Compound  Space group  System  Theory  Result  observed
Y-Pt-Al compound YPt5Al2  I4/mmm, #139  -  r2SCAN  E_form -1.1 eV atom⁻¹  -
Li3ScZn4  I-42d  -  r2SCAN  mean atomic volume 15 Å^3/atom  -
manganese metatitanate-I  -  -  r2SCAN+U  density 4.59 g/cc; energy relative to the most stable decomposition products -32 meV atom⁻¹  density 4.55 g/cm³ (hexagonal, 298 K)
Zn2BeCrN4 (zinc beryllium chromium nitride)  I-4, #82  compare: mixture  LDA against the same mixture  ΔE_LDA vs. competing-phase mixture 12 meV atom⁻¹  -